Simulation summary

Formula & Symmetry & Theory & Remark & Result \\
\hline
KAu2As & Cmcm & PET-MAD-S 1.6+D3(BJ) (machine-learned potential) & - & VRH shear modulus G 9.13 GPa; Young's modulus E in the Hill approximation 24.82 GPa; ν_H 0.359; speed of sound (longitudinal, polycrystalline) 2.344 km/s; polycrystalline transverse sound velocity 1.097 km/s; θ_D from the mean sound velocity 121.4 K \\
FeTi₂N & R3̄m, #166 & MACE-MPA-0 (machine-learned potential) & doubtful: it relaxed to a cell whose proportions differ from the given one's by over 8% & VRH shear modulus G 45.91 GPa; Young's modulus E in the Hill approximation 125.3 GPa; elastic stiffness constant C11 302.4 GPa; elastic stiffness constant C12 109.8 GPa; elastic stiffness constant C13 69.97 GPa; elastic stiffness constant C33 287.3 GPa \\
VMnFeMg & P-43m & PET-OMat-S (machine-learned potential) & - & VRH shear modulus G 50.66 GPa; Young's modulus E in the Hill approximation 120.5 GPa; maximum phonon frequency at Γ (simulation cell) 332.7 cm-1; E − E(F4̄3m ordering) -71.22 meV/atom; ν_H 0.190; speed of sound (longitudinal, polycrystalline) 4.846 km/s \\
Cs3K3Bi2 & P3m1 & PET-OMAD-S (machine-learned potential) & - & VRH shear modulus G 5.12 GPa; Young's modulus E in the Hill approximation 13.02 GPa; elastic stiffness constant C11 17.84 GPa; elastic stiffness constant C12 7.72 GPa; elastic stiffness constant C13 4.06 GPa; elastic stiffness constant C33 18.80 GPa \\